Calculated properties

Ti3Te4 in P63/m, (10-11) surface by r2SCAN meta-GGA -> surface energy γ 0.56 J m⁻²
Mn3Al(100) slab in I4/mmm, No. 139 by r2SCAN meta-GGA -> surface energy γ 1.88 J m⁻²